Computed values

hybrid DFT (HSE06) run on LuTaO4 (lutetium tantalate) (I41md) finished: enthalpy of formation = -3.3 eV/atom
r²SCAN+rVV10 run on AgCd2InS4 (Cm) finished: enthalpy of formation = -0.6 eV/atom
DFT (r2SCAN) run on LaFe3IrSb12 (R-3) finished: enthalpy of formation = -0.2 eV/atom
r²SCAN+rVV10 run on CdI2-type hafnium diselenide finished: enthalpy of formation = -1.5 eV/atom
DFT (r2SCAN) run on CoNi (I41/amd) finished: enthalpy of formation = 0.0 eV/atom
r²SCAN+rVV10 run on Tl2Hg2ZnS4 (C2/c) finished: enthalpy of formation = -0.5 eV/atom
DFT (r2SCAN) run on Sc2Au3Ga5 (Cmc21) finished: enthalpy of formation = -0.6 eV/atom
r²SCAN+rVV10 run on Ge7Te8 (Fm-3m) finished: enthalpy of formation = 0.0 eV/atom
DFT (r2SCAN) run on 4H-gallium phosphide finished: enthalpy of formation = -0.5 eV/atom [measured: GaP (F-43m): formation enthalpy -24 kcal/mol (298 K)]
DFT (r2SCAN) run on HgS2 (C2/c) finished: enthalpy of formation = 0.0 eV/atom
DFT (r2SCAN) run on Hf2TiIr3BiSb2 (I-4m2) finished: enthalpy of formation = -0.9 eV/atom
r²SCAN+rVV10 run on IrSi2 (Fm-3m) finished: enthalpy of formation = -0.5 eV/atom
hybrid DFT (HSE06) run on Ba2AuP (Fm-3m) finished: enthalpy of formation = -0.9 eV/atom
DFT (r2SCAN) run on Hf2Zr2Os2PdPtSb4 (Pmm2) finished: enthalpy of formation = -0.8 eV/atom
DFT (r2SCAN) run on Ti6CN5 (C2/m) finished: enthalpy of formation = -1.8 eV/atom
DFT (r2SCAN) run on Fe3Zn (Fm-3m) finished: enthalpy of formation = 0.0 eV/atom
r²SCAN+rVV10 run on Pb3Bi2Te6 (Fddd) finished: enthalpy of formation = -0.3 eV/atom
HSE06+D3 run on Mg3Be2P2S2 (P-3m1) finished: enthalpy of formation = -1.1 eV/atom
DFT (r2SCAN) run on Ba3MgGeN4 (Pnna) finished: enthalpy of formation = -0.8 eV/atom
DFT (r2SCAN) run on HfBeSi (P63/mmc) finished: enthalpy of formation = -0.7 eV/atom
optB86b-vdW run on 3R-tantalum disulfide finished: enthalpy of formation = -1.1 eV/atom [measured: TaS2 (hexagonal): formation enthalpy -354 kJ/mol (298 K)]
r²SCAN+rVV10 run on B1 barium telluride finished: enthalpy of formation = -2.1 eV/atom [measured: formation enthalpy -269.6 kJ/mol, or -1.397 eV/atom]
r²SCAN+D4 run on GeNbOI2Cl2F (P1) finished: enthalpy of formation = -1.5 eV/atom
DFT (r2SCAN) run on K3Bi3Ti4V2O18 (P2) finished: enthalpy of formation = -2.5 eV/atom
r²SCAN+rVV10 run on RbRhTe2 (R-3m) finished: enthalpy of formation = -0.7 eV/atom
hybrid DFT (HSE06) run on CsGaSn24Ge4Sb4 (F-43m) finished: enthalpy of formation = 0.0 eV/atom
r²SCAN+rVV10 run on HfOS (hafnium oxysulfide) (I4/m) finished: enthalpy of formation = -2.8 eV/atom
DFT (r2SCAN) run on CeZr7O16 (P-42m) finished: enthalpy of formation = -3.7 eV/atom
DFT (r2SCAN) run on SrNiH3 (Cmcm) finished: enthalpy of formation = -0.5 eV/atom
DFT (PBEsol) run on Sm2BeO4 (Pna21) finished: enthalpy of formation = -3.3 eV/atom
DFT (r2SCAN) run on TiNbS3 (R-3) finished: enthalpy of formation = -1.4 eV/atom
DFT (r2SCAN) run on BeGa2GeN4 (I-42m) finished: enthalpy of formation = -0.7 eV/atom